First-principles data

Formula; System; Functional; Remark; Result
non-crystalline In–Ga–Zn oxide with [In]:[Ga]:[Zn] = 2:2:1; O atom (bonded to 2 In and 1 Ga at 1.79 to 2.27 Å), defect-free, quenched sample 4; r2SCAN with semicore states; "such values missed their lab check; a learned potential made the glass; the sign means little, as η is near 1"; oxygen-17 quadrupolar coupling C_Q 4.42 MHz
H2/Mo(110), clean surface; coverage 0.89 per nm², intact; RPBE; at best metastable, as a reacted form is lower in r2SCAN+rVV10; shortest adsorbate–surface H–Mo distance 1.92 Å